DD-RSH-CAM run on Zn₄SeS₃ (P-43m), silver-for-zinc substitution, alloy with an ordered atomic arrangement finished: d_NN(Ag–S) at q = +1 = 2.40 Å, off-centre displacement of the Ag atom at charge +1 = 0.19 Å, d_NN(Ag–S) at q = 0 = 2.44 Å, off-centre displacement of the Ag atom at charge 0 = 0.11 Å, d_NN(Ag–S) at q = -1 = 2.47 Å, off-centre displacement of the Ag atom at charge -1 = 0.12 Å
DD-RSH-CAM run on 3R-molybdenum disulfide, interstitial silver finished: d_NN(Ag–S) at q = +1 = 2.47 Å, d_NN(Ag–S) at q = 0 = 2.48 Å